Computed values

Formula, Symmetry, Method, Result
Mn3V3O8, P2/c, DFT (r2SCAN), mass per unit volume 4.84 g/cm^3; energy relative to the most stable decomposition products 1 meV/atom; energy of cohesion 5.69 eV atom⁻¹
Co6Pt18BP3, P4/mmm, DFT (r2SCAN), B0 233 GPa
SrTi3Sb4, Fmmm, DFT (r2SCAN), V/N 23.7 Å³/atom
D019 Ni3Sn, -, DFT (r2SCAN), rigidity modulus 75 GPa; modulus of elasticity 199 GPa